Calculated properties

Q: What does DFT (r2SCAN) give for tetragonal KFe2As2 in No. 139?
A: The average QTAIM charge of K is 0.80 e, the average QTAIM charge of Fe is 0.57 e and the average QTAIM charge of As is -0.97 e.

Q: What does r²SCAN+rVV10 give for orthorhombic S (sulphur) in No. 19?
A: The formation energy from the elements is 0.03 eV per atom.
Measurements on S (monoclinic, P21/c) find a formation enthalpy of 0.3 kJ/mol (relative to orthorhombic S).

Task: estimate the DFT (r2SCAN) result for Cu2CdSiSeS3 in Cm.
Answer: principal EFG component Vzz at the Cu site 1.47 ×10²¹ V/m², electric field gradient asymmetry η at the copper nucleus 0.30, unsigned quadrupole coupling constant (QCC) of Cu 7.83 MHz, max. NQR freq. (Cu) 3.97 MHz, principal EFG component Vzz at the Cd site 7.58 ×10²¹ V/m² and electric field gradient asymmetry η at the cadmium nucleus 0.11

Task: estimate the r²SCAN+rVV10 result for monoclinic Ba6PdSb2N in No. 14.
Answer: formation energy from the elements -0.92 eV per atom

Task: estimate the r²SCAN+U result for monoclinic K2InNpBr6 in No. 14.
Answer: magnitude of ms(Np) with SOC 3.65 μ_B and net spin moment with SOC 3.88 μB per formula unit

Q: What does r²SCAN+rVV10 give for tetragonal Ag2CdGeTe4 in No. 82?
A: The n-type DOS effective mass is 0.063 mₑ, the CB effective density of states at 300 K is 4e+17 cm^-3, the energy separation to the next conduction band is 1.54 eV, the mh* is 0.49 mₑ, the hole DOS effective mass is 0.78 mₑ and the effective density of states in the valence band at 300 K is 1.7e+19 cm^-3.

Task: estimate the r²SCAN+rVV10 result for triclinic Pd(AsF6)2 in No. 2.
Answer: second-order elastic constant C45 -3.1 GPa, second-order elastic constant C46 0.4 GPa and second-order elastic constant C56 -3.1 GPa

Q: What does hybrid DFT (HSE06) give for monoclinic C6H3F3 in No. 15?
A: The calculated energy gap is 5.54 eV.

Task: estimate the r²SCAN+rVV10 result for monoclinic Ba2Cu2NpSe5 in No. 12.
Answer: principal EFG component Vzz at the Ba site 5.44 ×10²¹ V/m², electric field gradient asymmetry η at the barium nucleus 0.67, unsigned quadrupole coupling constant (QCC) of Ba 31.1 MHz, max. NQR freq. (Ba) 16.6 MHz, principal EFG component Vzz at the Cu site 1.67 ×10²¹ V/m² and electric field gradient asymmetry η at the copper nucleus 0.26

Q: What does hybrid DFT (HSE06) give for orthorhombic Ta3O2 in No. 39?
A: The calculated energy gap is 0.00 eV.

Task: estimate the r²SCAN+rVV10 result for CsRbSiSe3 in C2/m.
Answer: formation energy from the elements -1.16 eV per atom

Task: estimate the DFT (r2SCAN) result for trigonal AgRuF6 in No. 163.
Answer: second-order elastic constant C11 23.5 GPa, second-order elastic constant C12 10.8 GPa, second-order elastic constant C13 13.5 GPa, second-order elastic constant C33 26.7 GPa, second-order elastic constant C44 11.9 GPa and second-order elastic constant C15 -5.8 GPa

Q: What does DFT (r2SCAN) give for tetragonal LaNi2GaSn in No. 129?
A: The volume-normalised absorption cross-section of a small spherical particle in water over 400–700 nm is 22 μm²/μm³ and the volume-normalised absorption cross-section of a small spherical particle in water over 700–1350 nm is 7.2 μm²/μm³.

Task: estimate the DFT (r2SCAN) result for RuPtGa2 in P4/mmm.
Answer: formation energy from the elements -0.52 eV per atom

Task: estimate the DFT (r2SCAN) result for cubic HfCu4Sn in No. 216.
Answer: DOS(EF) (with SOC) 0.73 per eV per atom

Q: What does r²SCAN+U+rVV10 give for monoclinic FeVCl6 in No. 15?
A: The average electron effective mass is 7.00 mₑ.

Task: estimate the DFT (r2SCAN) result for tetragonal Ba5Ag2Sn in No. 140.
Answer: nearest-neighbour Ag–Ag distance 2.88 Å, nearest-neighbour Ba–Ag distance 3.53 Å and nearest-neighbour Ba–Sn distance 3.75 Å

Q: What does DFT (r2SCAN) give for orthorhombic Sr3Al2Sn2 in No. 71?
A: The nearest-neighbour Al–Al distance is 2.52 Å, the nearest-neighbour Al–Sn distance is 2.73 Å and the nearest-neighbour Sr–Al distance is 3.44 Å.

Task: estimate the DFT (r2SCAN) result for rhombohedral Sc4CoRu2Ga in No. 166.
Answer: occupation n_3d per Sc atom 1.9, centroid of the occupied Sc 3d PDOS (EF = 0) -1.92 eV, occupation n_3d per Co atom 7.9, centroid of the occupied Co 3d PDOS (EF = 0) -1.81 eV, occupation n_4d per Ru atom 7.5 and centroid of the occupied Ru 4d PDOS (EF = 0) -2.02 eV

Task: estimate the DFT (r2SCAN) result for MgMn4Pd15 in P4/mmm.
Answer: nearest-neighbour Mn–Pd distance 2.75 Å, nearest-neighbour Mg–Pd distance 2.76 Å and nearest-neighbour Pd–Pd distance 2.76 Å

Q: What does DFT (r2SCAN) give for La2PdPt3Ga4 in P-4m2?
A: The La-5d N(EF) per eV per La atom is 0.87, the La-4f N(EF) per eV per La atom is 0.10, the Pd-4d N(EF) per eV per Pd atom is 0.31, the Pt-5d N(EF) per eV per Pt atom is 0.29, the Ga-4s N(EF) per eV per Ga atom is 0.062 and the Ga-4p N(EF) per eV per Ga atom is 0.59.

Q: What does DFT (r2SCAN) give for hexagonal ThNi2Al3 in No. 191?
A: The calculated energy gap is 0.00 eV.
When ThNi2Al3 (P6/mmm) is measured, the band gap is 0 eV (Haucke compound, a metal, no gap).

Q: What does r²SCAN+rVV10 give for rhombohedral La8PTe4S3 in No. 166?
A: The nearest-neighbour La–P distance is 2.93 Å, the nearest-neighbour La–S distance is 2.94 Å and the nearest-neighbour La–Te distance is 3.26 Å.

Q: What does DFT (r2SCAN) give for monoclinic Au5InSb2 in No. 11?
A: The density of states at the Fermi level is 0.29 per eV per atom.